Rb8Sb2S in Immm; r2SCAN+rVV10; formation enthalpy -0.69 eV per atom
Ag6Au5In in Immm; r2SCAN; colour parameter L* 92; a* 0.00; CIELAB b* 12; C* 12
Ni8Al2Sb in C2/m; r2SCAN; mean Ni Bader volume 12.7 Å^3; mean Al Bader volume 5.4 Å^3; mean Sb Bader volume 16.2 Å^3
CsCu(BF₄)₂ in R-3, no. 148; r2SCAN + SOC; spin-orbit-induced spin splitting in the valence band 0.00 meV; linear-in-k valence-band spin-splitting parameter 0.00 eV Å; spin splitting ΔCB 0.00 meV; spin-splitting coefficient αCB 0.00 eV Å
MnPO₄ in P-1, no. 2; r2SCAN+U; atomic volume 12.3 Å³/atom
CmBr₂F in R3m, no. 160; r2SCAN+rVV10; atomic volume 25.2 Å³/atom
C₁₂H₁₂Br₂CdN₂ in C2/c, no. 15; r2SCAN+rVV10 shifted to the HSE06 gap; n (λ = 589 nm, E at 24° to c) 1.68; real part of the refractive index for E ∥ b at 589 nm 1.93; refractive index n at 43° from [100] (λ = 589 nm) 2.08
ZnSe in P6₃mc, no. 186; r2SCAN; mh* (ab plane) 0.98 mₑ; hole effective mass along the c axis 1.3 mₑ; vs observed: ZnSe (phase not stated): hole mass 0.6 m_e (300 K, zincblende and wurtzite not distinguished); ZnSe (zincblende, F-43m): hole mass 0.6 m_e (300 K)